Computed values

Compound  Symmetry  System  Functional  BEEF-vdW energy relative to the mixture of competing phases [meV per atom]
Ta4N  C2/m  compare: mixture  BEEF-vdW against the same mixture relaxed again  4
ZnGa2SiS6  Fdd2  compare: mixture  BEEF-vdW against the same mixture relaxed again  24
TiCu3Si3  Amm2  compare: mixture  BEEF-vdW against the same mixture relaxed again  42
Hf2TiNbGa2  P-4m2  compare: mixture  BEEF-vdW against the same mixture relaxed again  38
Pt3AlO2  P-3m1  compare: mixture  BEEF-vdW against the same mixture relaxed again  33